HSE06 on r2SCAN geometries predicts that an O atom (bonded to 4 In; 3.28 Å from the defect) at an O vacancy (charge 0; the missing O was bonded to 1 In and 3 Zn; nearest metals In at 1.8 Å, Zn at 1.9 Å, Zn at 2.1 Å, Zn at 2.7 Å and Zn at 3.7 Å) in amorphous 5:1:6 indium-gallium-zinc oxide (remark: such values missed their lab check; a learned potential made the glass) has a quadrupole coupling C_Q of ¹⁷O of 2.94 MHz.

PBEsol gives ZrO2 (Pca21) (polar orthorhombic structure, axes b < c < a, in tension along [001], other stresses relaxed) a true tensile stress (at 8.8% tensile strain) of 21.2 GPa, a true tensile stress (at 9.1% tensile strain) of 20.9 GPa, a true tensile stress (at 9.4% tensile strain) of 20.5 GPa and a true tensile stress (at 10% tensile strain) of 17.8 GPa.

rev-vdW-DF2//r2SCAN+rVV10 gives the reaction Hf(dmae)3* + Cl* → Hf vacancy + HfCl(dmae)3(g) (dmae = 2-dimethylaminoethoxide) at a top Hf atom (originally bonded to 4 O and 3 Cl) on chlorine-terminated m-HfO₂(1̄11) with a Cl surface density of 9.2 nm⁻² (simulation cell with a 1.31 nm² cross-section parallel to the surface) (remark: not checked against measurements; includes the strain of a crowded layer; may include a rearrangement of the surface) a desorption energy of the etch product of 1.99 eV.

RPBE//rev-vdW-DF2 predicts that the reaction Ti(N(CH3)2)2Cl2* → Ti(N(CH3)2)2Cl* + Cl* on Al-terminated Al3Ti(110) precovered with 17.1 H per nm² (1.4 nm² cell) (remark: the barrier may be far too high, as the path may not begin at the reactant's lowest pose; the layer rearranges into a higher form than its reference, and a lower one may exist; the search may have missed a lower arrangement of the layer; any barrier to entering the layer is left out; the top lies below the separated reactants or products) has an energy of the transition state relative to the gas-phase reactant of 0.42 eV.

TASK on r2SCAN geometries gives Zn₂SnO₄ (P₄₁₂₂) with 25% of the Sn sites occupied by Sb (3.1×10²¹ cm⁻³) (periodic dopants in charge state q = 0, undoped lattice parameters from r2SCAN, w/o SOC) (remark: not checked against measurements) a Fermi level above the conduction band edge of 1.611 eV.

HSE06 predicts that In_Al near the a-Al₂O₃/a-InGaZn₄O₇ interface (within a-Al₂O₃, 1.7 Å beyond interface 2, first shell of 5 O) (remark: one site in one model) has a net spin moment (charge state 0) of 0.00 μB, a length of the In atom's shortest bond, to O (charge state 0) of 2.025 Å and an intrinsic atomic orbital (IAO) charge of the In atom (charge state 0) of 1.22 e.

ωB97M-V//ωB97X-D3(BJ) gives gaseous Co(acac)(CO) (name: (acetylacetonato)(carbonyl)cobalt) (remark: spin-contaminated) a Co 3d share of the extra electron's orbital in the relaxed anion of 67 %, a Co 4s share of the extra electron's orbital in the relaxed anion of 24 % and a root-mean-square radius of the extra electron's orbital in the relaxed anion of 1.4 Å.

r2SCAN with semicore states gives an In atom (bonded to 6 O at 2.07 to 2.35 Å) in a-InGaZnO₄ obtained at a quenching rate of 3 K ps⁻¹ (defect-free quenched configuration #6) (remark: such values missed their lab check, which had only other elements; a learned potential made the glass) a quadrupole coupling C_Q of ¹¹⁵In of -256 MHz.

r2SCAN ΔSCF on r2SCAN+rVV10 geometries predicts that an F atom (in F3S, which has no bond to the surface; bonded to S; F-S 1.58 Å; one of 2 alike) of reacted SF6 (split into F3S (with no bond to the surface) and 3 × F (on Al)) on uncovered (111) face of aluminum (adsorbed at a surface density of 0.91 × 10¹⁴ per cm²) (remark: not checked against measurements; other products may be lower; a charge-transfer final state, so the main line may lie higher) has a core-level F 1s binding-energy shift (relative to F bonded to S in gaseous SF6, after adding the adsorbate-free surface's work function) of -4.33 eV and a final-state (screening) part of the F 1s shift (relative to F bonded to S in gaseous SF6, after adding the adsorbate-free surface's work function) of -3.79 eV.

r2SCAN predicts that the O-B pair (O_C–B_Si) in 4H-SiC (P6₃mc, no. 186) (4H polytype, charge 0, Cs symmetry, local vibrational mode: the only one, mostly of atoms other than the defect's B and O, in a phonon gap) (remark: its lab check passed, but had no case like this) has an isotope shift of the harmonic wavenumber (¹⁰B in place of ¹¹B at the defect's B) of 1.6 cm-1.

ωB97M-V with measured sublimation enthalpies and rev-vdW-DF2's formation energy of the solid predicts that the deposition of Ti₅Si₃(s) from 5 Ti(N(CH₃)₂)4(g) and 3 SiH₃CH₃(g) with release of 20 CH₃NCH₂(g), 13 H₂(g) and 3 CH₄(g) (remark: this method missed its lab check) has a reaction enthalpy at 298 K of 19.48 eV.

HSE06-D3(BJ)//r2SCAN+rVV10 with a CCSD(T) cluster correction predicts that the reaction O-SiH3* + H2Se → O-SiH2(SeH)* + H2 (co-reactant's ligand exchange; following O-H* + SiH3(NiPr2) → O-SiH3* + HNiPr2; the grafted Si is bonded to one O of the surface) on low-cristobalite SiO₂(101) carrying 4.9 single (Q³) SiOH groups per 100 Å² (calculated in a cell of 1.63 square nanometers) (remark: not checked against measurements) has an adsorption energy before reaction (negative if bound) of -0.46 eV, a reaction energy (from the separated reactants to the separated products) of -0.71 eV, a reaction energy (from the separated reactants to the adsorbed products, before desorption) of -0.82 eV and a desorption energy of the gaseous product of 0.10 eV.

r2SCAN on HSE06 geometries predicts that C on B's site next to Mg on B's site in h-BN (P63/mmc) (at the measured lattice, charge +1, spin 1/2, about C1 symmetry, nucleus: N with 3 B at 1.45 to 1.46 Å, 2.41 Å from the atom with the most spin) (remark: the sign means little, as η is near 1) has a quadrupole coupling eQVzz/h of ¹⁴N of 0.22 MHz.

PBEsol gives the band of the antisymmetric Mo-O stretch of O bonded to three Mo (the lower in wavenumber of 2 such; one mode per cell) at the reacting site after the step OH* → O* + H* (earlier: OH is adsorbed alone) on uncovered (110) face of molybdenum (cell covering 1.1 square nanometres) (remark: the product may have lower forms) a mean length of the stretching bonds of 2.045 Å.

r2SCAN gives an O vacancy with added SH near the interface of amorphous Al2O3 on amorphous InGaZnO4 (0.2 Å into the amorphous InGaZnO4 from interface 1) (remark: one site in one model; a metastable level in HSE06; the glass itself may hold the carrier; the passivant doesn't stay bonded at the defect; an unsure charge correction; its depth differs with its charge; the same calculation in HSE06 missed its lab check) a transition level above valence band of amorphous InGaZnO4 (+5/+4) of 1.36 eV and a transition level above valence band of amorphous InGaZnO4 (+4/+3) of 0.35 eV.

r2SCAN with semicore states predicts that an O atom (bonded to 2 Ga and 1 Zn at 1.82 to 1.98 Å) (the lower in coupling of 2 such) in amorphous GaZnO_x (Ga/Zn = 2/1) (defect-free quenched configuration #8) (remark: such values missed their lab check; a learned potential made the glass) has a quadrupole coupling C_Q of ¹⁷O of 5.29 MHz.

r2SCAN-D4/SMD//B3LYP-D4 gives Hf-O bond breaking by HF(aq) in HfO₂ modeled as a Hf(OH)₃-OHf(OH)₃ cluster (+1 explicit H₂O, etchant 1 mol/L, metal coordinates the incoming group first) (remark: this method missed its lab check; includes the metal's uptake of water; the metal may hold too few waters; forms with a further bridge, which can be much lower, were left out) a Gibbs energy of the product complex relative to the separated reactants (25 °C) of -40.0 kJ/mol.

B3LYP-D4/C-PCM predicts that the first transition state in the aqueous oxidation of the Si-H bond of Si(GeH3)3-H (a cluster model of SiGe) by ClO⁻ (3 further explicit waters, etchant at 1 mol/L, multistep oxidation; at this point: Si-O forms) has a Si-H distance (bond to the leaving group) of 1.485 Å, a magnitude of the imaginary frequency of 83 cm-1, a Si-O distance (forming bond) of 2.228 Å and an angle between the forming bond and the bond to the leaving group of 81 degrees.

PBE0-D3(BJ)//ωB97X-D3(BJ) predicts that the gas-phase abstraction MoHCp(CO)3 + NH2 → MoCp(CO)3 + NH3 (remark: the same calculation in ωB97M-V missed its lab check on transition metals' reaction enthalpies) has a reaction enthalpy at 298 K of -156.7 kJ/mol.

HSE06 on r2SCAN geometries predicts that interstitial Ni at the As core of the vacancy-type Frank partial dislocation in As1 Ga1 (F4̄3m, no. 216) (Burgers vector b = 1/3⟨111⟩, dislocation line ∥ ⟨110⟩, stacking fault plane (111), most stable core found, defect spacing along the line 16.0 Å) (remark: not checked against measurements) has a most stable charge state (at the core, Fermi level at mid-gap) of 1 e, a most stable charge state (in the bulk, Fermi level at mid-gap) of 0.00 e and a transition level above the bulk valence band (+1/0, in the bulk) of 0.60 eV.

transition-state theory on rev-vdW-DF2//r2SCAN+rVV10 predicts that the reaction OMe* + H* → MeOH (ligand's removal by adsorbed hydrogen; following MeOH → OMe* + H*) on bare Co(0001) (0.84 nm² cell) (remark: not checked against measurements; this method's largest rise lies between other states) has a log10 of the rate constant of crossing the barrier in s⁻¹ (from the start of the path, 100 °C) of -5.2, a log10 of the rate constant of crossing the barrier in s⁻¹ (from the start of the path, 200 °C) of -1.1, a log10 of the rate constant of crossing the barrier in s⁻¹ (from the start of the path, 300 °C) of 1.6 and a log10 of the rate constant of crossing the barrier in s⁻¹ (from the start of the path, 400 °C) of 3.4.

HSE06 predicts that interstitial H in the near-interface region of the SiO₂/GaN(11̄00) system (host a-SiO₂, depth from interface 1: 2.1 Å, bonded neighbors: 1 O at q = +1, 1 Ga at q = -1) (remark: one site in one model; one charge is only metastable; the H stays a proton, with its electrons on the stack's own atoms; its depth differs with its charge; this method missed its lab check) has a transition level above valence band of GaN (0/-1) of 3.37 eV, a transition level below conduction band of GaN (0/-1) of -0.16 eV, a transition level above valence band of amorphous SiO2 (0/-1) of 4.33 eV and a transition level below conduction band of amorphous SiO2 (0/-1) of 3.14 eV.

r2SCAN gives Zn at the Σ5 (310)[001] symmetric tilt grain boundary in bcc W (most stable interstitial site, one solute atom per 0.79 nm²) (remark: this method missed its lab check) a segregation energy from a substitutional site in bulk W (negative if bound) of 0.04 eV.

G0W0@ωB97X-D3(BJ)//ωB97X-D3(BJ) predicts that gaseous AlH2(hmds) (name: (bis(trimethylsilyl)amido)dihydridoaluminium) (remark: not checked against measurements) has a binding energy of occupied level 8 (counted from the highest, with levels of like energy grouped) of 12.1 eV, a binding energy of occupied level 9 (counted from the highest, with levels of like energy grouped) of 13.5 eV, a binding energy of occupied level 10 (counted from the highest, with levels of like energy grouped) of 14.0 eV, a binding energy of occupied level 11 (counted from the highest, with levels of like energy grouped) of 14.3 eV, a binding energy of occupied level 12 (counted from the highest, with levels of like energy grouped) of 14.6 eV and a binding energy of occupied level 13 (counted from the highest, with levels of like energy grouped) of 14.9 eV.

r2SCAN+rVV10 predicts that AlN(101̄0) with 6.5 × 10¹⁴ NH₂ cm⁻² replaced by Br, starting from one NH₂ per top Al and one H per top N (simulation cell with a 0.93 nm² cross-section parallel to the surface) has a mean Bader charge (added Br bonded to 1 Al) of -0.79 e and a mean Br-Al bond length (added Br bonded to 1 Al) of 2.292 Å.

HSE06 ΔSCF on r2SCAN geometries predicts that a hydroxyl's O at interstitial H (charge -1; with two electrons trapped on metals) in amorphous 1:1:2 indium-gallium-zinc oxide (remark: a learned potential made the glass; without the cell's charged background, about 0.2 eV higher per unit of positive charge; most sites may ionize in a larger cell; some sites aren't minima in HSE06; most sites include a lasting rearrangement of the glass; most sites are probably less stable than at charge +1) has a core-level O 1s binding-energy shift (relative to its element's mean in the defect-free film, mean over 33 sites) of 1.04 eV, a core-level O 1s binding-energy shift (relative to its element's mean in the defect-free film, lowest of 33 sites) of 0.10 eV, a core-level O 1s binding-energy shift (relative to its element's mean in the defect-free film, highest of 33 sites) of 1.92 eV, a core-level O 1s binding-energy shift (relative to its element's mean in the defect-free film, mean over the 3 sites where it's bonded to 1 Ga and 1 Zn) of 0.91 eV and a core-level O 1s binding-energy shift (relative to its element's mean in the defect-free film, mean over the 3 sites where it's bonded to 2 In and 1 Ga) of 1.17 eV.

r2SCAN with HSE06 band edges predicts that a Ti dopant on a Mg site in Mg1 Se4 Zn3 (P4̄3m, no. 215) (ordered alloy) (remark: less sure for a partly filled d or f shell; the host's gap may be too narrow; this method missed its lab check) has a transition level above valence band (+2/+1) of 0.87 eV, a transition level below conduction band (+2/+1) of 1.77 eV, a transition level above valence band (+1/0) of 1.68 eV and a transition level below conduction band (+1/0) of 0.96 eV.

r2SCAN on r2SCAN+rVV10 geometries predicts that a free-standing (001) slab of polar orthorhombic (Pca21) Hf₀.₅Zr₀.₅O₂ with 6 cation layers (polar axis ∥ c, Hf–Zr alternating planes, 1×2 cell, 2(OH⁻ on +P face + H⁺ on −P face), 2 Nd on Hf and 1 V_O per 53 Å² cell, dopants at the +P surface, in its outermost cation layer) (remark: not checked against measurements; includes a lasting rearrangement of the host) has a solution energy (taking up hexagonal Nd2O3 and giving off monoclinic HfO2) of -0.638 eV per Nd.

LDA on r2SCAN+rVV10 geometries predicts that a slab model of the tetragonal Hf₀.₅Zr₀.₅O₂ (100) surface (P42/nmc, free-standing, 8 cation layers) (orientation given in the axes of a 3.6 × 3.6 × 5.2 Å cell, Hf planes alternating with Zr planes, 5 H₂O per surface, in-plane cell area 37 Å²) (remark: not checked against measurements; it may have no barrier to the lower form; only metastable) has an energy relative to the bulk monoclinic (P21/c) phase and free H2O at 0 K of -347.4 meV per cation.

r2SCAN+rVV10 predicts that the polar Pca2₁ phase of Hf₀.₅Zr₀.₅O₂ with 3.12 cat.% Zn and compensating vacancies on 1.56% of O sites ((111) layer biaxially strained by +2%, one Zr₁₆Hf₁₅ZnO₆₃ quasirandom cell, no configurational averaging) has a mean Bader charge of Zn of 1.36 e, a mean Bader charge of Hf of 2.73 e, a mean Bader charge of Zr of 2.69 e and a mean Bader charge of O of -1.35 e.

HSE06 on r2SCAN geometries gives an O atom (bonded to 2 In and 1 Ga; 3.79 Å from the defect) at an O vacancy with one H 2.1 Å away (charge -1; as H on metal; the missing O was bonded to 1 In and 2 Ga; the metals nearest to the vacant site are Ga at 1.4 Å, In at 1.7 Å, Ga at 2.5 Å, Ga at 3.4 Å and Ga at 3.4 Å) in amorphous InGaO_x (In/Ga = 1/1) (remark: such values missed their lab check; a learned potential made the glass; the structure isn't a minimum in HSE06; metals trap two of the electrons, and in HSE06 such forms are almost never as stable as charge +1) a quadrupole coupling C_Q of ¹⁷O of 5.13 MHz.

ωB97M-V/C-PCM//B3LYP-D4 predicts that Ta–O bond cleavage in TaO(OH)₂-OTaO(OH)₂ (a cluster model of Ta₂O₅) by H₂O₂ in aqueous solution with the reagent's O–O bond left intact (explicit solvation by 3 further H2O, 1 mol dm⁻³ etchant, mechanism in which the metal first coordinates the new ligand) (remark: this method missed its lab check; in ωB97M-V/SMD it lies below a neighboring minimum, so is no barrier from that side; includes the metal's uptake of water; the metal may hold too few waters; forms with a further bridge, which can be much lower, were left out) has a Gibbs energy of the second transition state relative to the separated reactants (H transfer, 25 °C) of -146.0 kJ/mol.